Formula & Space group & Functional & Polarization anisotropy of the absorption onset [eV] & Electronic contribution to the relative permittivity at the independent-particle level & Theoretical maximum solar cell efficiency for a film 500 nm thick [%] & Absorption coefficient at 589 nm [per μm] \\
\hline
tetragonal Ag$_2$HgSiTe$_4$ & I$\bar{4}$2m, no. 121 & r2SCAN+rVV10 with independent particles and HSE06's gap & 0.16 & 10.79 & 21.5 & 20.58 \\